DFT results

* CsBeH3 (C2/m): hybrid DFT (HSE06) theoretical VBM–CBM gap 5.20 eV
* MgZn2V3O8 (C2/m): hybrid DFT (HSE06) theoretical VBM–CBM gap 1.81 eV